First-principles data

baghdadite (Ca3O9Si2Zr), Li dopant on a Ca site, site 4e at 0.36 0.08 0.39, in the growth that favours it most
functional: r2SCAN with HSE06 band edges
remark: further charges may be stable
formation energy at the VBM for charge state 0: 1.88 eV
formation energy at the VBM for charge state -1: 3.35 eV

hexagonal Fe2Ta (P6_3/mmc), (10-10) slab, terminated by a half-occupied layer of Fe, with 2 Fe and Ta2Fe beneath
functional: r2SCAN
tensile surface stress τ averaged over in-plane directions: 2.4 N/m

Sr3YFeO6 (R-3c), (11-20) surface, ending in 2 Sr over 2 O, from the bulk band edges
functional: r2SCAN+U
electron affinity (EA): 1.1 eV

silicon (Si), substitutional Pt dopant complexed with C at an interstitial site
functional: HSE06
remark: Pt_Si–C_i can rearrange into a lower defect; at or just beyond a band edge in HSE06
E(−2/−1) - E_VBM: 1.16 eV
E_CBM - E(−2/−1): -0.02 eV

orthorhombic lanthanum rhodate (LaRhO3) (Pnma), N dopant on an O site, site 8d at 0.2 0.55 0.7
functional: r2SCAN with HSE06 band edges
FWHM at 300 K of the luminescence from hole capture by a centre of charge -1: 0.35 eV

IrSBr (Pmmn)
functional: r2SCAN+rVV10
single-layer electron affinity: 5.04 eV
layer thickness d (between outermost atomic centres): 5.68 Å
layer-to-layer distance in the crystal: 7.97 Å
distance of closest approach between atoms of different layers: 3.74 Å

hexagonal Nb3Se4 (P6_3/m), (11-20) slab, Se-terminated, with Nb beneath
functional: r2SCAN
vacuum work function: 5.0 eV

orthorhombic IrMn2 (Cmcm), (131) slab, IrMn2-terminated, with IrMn2 beneath
functional: r2SCAN
local moment on the manganese atoms nearest the surface: 3.94 μB

wurtzite AlN (P63mc), Ca on Al's site next to Ga on Al's site
functional: r2SCAN
E(0/+1) - E_VBM: 0.03 eV
E(−1/0) - E_VBM: 0.65 eV

tetragonal sodium tetrasulfide (NaS2) (I-42d), Na vacancy, site 8d at 0.27 0.25 0.12
functional: HSE06
remark: further charges may be stable
E(−1/0) - E_VBM: 0.66 eV
E_CBM - E(−1/0): 2.44 eV

rhombohedral B2BiLuO6 (R-3), N dopant on an O site, in the growth that favours it most
functional: r2SCAN with HSE06 band edges
remark: further charges may be stable
formation energy at the VBM for charge state +1: 2.77 eV
formation energy at the VBM for charge state 0: 3.59 eV
formation energy at the VBM for charge state -1: 5.24 eV

orthorhombic B13C2Li (Imma), H at an interstitial site, in the growth that favours it most
functional: r2SCAN with HSE06 band edges
formation energy at the VBM for charge state +1: -0.11 eV
formation energy at the VBM for charge state -1: 2.54 eV